Formula, Space group, Method, Bulk modulus B [GPa], experiment
C12H7LaN2O7, #9, r2SCAN+rVV10, 33, -
Ru5PtGa6, #71, r2SCAN meta-GGA, 223, -
ZnPd3O6, #65, r2SCAN meta-GGA, 202, -
Sc3Ga5O12, Ia-3d, r2SCAN meta-GGA, 181, -
B2 LuMg, -, r2SCAN meta-GGA, 48, -
LaSnB12, #225, r2SCAN meta-GGA, 168, -
Ba3AlGe3, #44, r2SCAN meta-GGA, 37, -
Sr6In2N, #225, r2SCAN meta-GGA, 26, -
Pb2CrF7, #14, r2SCAN+U, 36, -
Ti5CuSb3, #193, r2SCAN meta-GGA, 129, -
TcBe22, #227, r2SCAN meta-GGA, 137, -
TaNiB3, #63, r2SCAN meta-GGA, 294, -
C4H12CaO10, #2, r2SCAN+rVV10, 38, -
LaCu2Si, #166, r2SCAN meta-GGA, 94, -
SrSb2O6, P63/mcm, r2SCAN meta-GGA, 102, -
Pb, Fm-3m, r2SCAN meta-GGA, 44, bulk modulus 44 GPa (298 K)
Sr4GaAl3, #25, r2SCAN meta-GGA, 31, -
Zr4Pt2N, Fd-3m, r2SCAN meta-GGA, 183, -
RuIrB2, P-6m2, r2SCAN meta-GGA, 327, -
Sc3ZrNi2, #26, r2SCAN meta-GGA, 90, -
Ti2AlB6, #191, r2SCAN meta-GGA, 234, -
Sc2ZrInN, #123, r2SCAN meta-GGA, 125, -
Ni5RuPt4, #123, r2SCAN meta-GGA, 245, -
PdAl4Si, #166, r2SCAN meta-GGA, 99, -
ZrTa2Nb6, #12, r2SCAN meta-GGA, 166, -
CaScSi3O8(OH), P-1, r2SCAN meta-GGA, 87, -
Ba2CaB18, #123, r2SCAN meta-GGA, 152, -
silver aluminum sulfide (AgAlS2), #33, r2SCAN meta-GGA, 69, -
full-Heusler Fe2TaGa, -, r2SCAN meta-GGA, 160, -
Ca5Al5Sn, #187, r2SCAN meta-GGA, 46, -
K2Zn(SeO4)2·6H2O, P21/c, r2SCAN meta-GGA, 27, -
CrSeS, #186, r2SCAN+rVV10, 40, -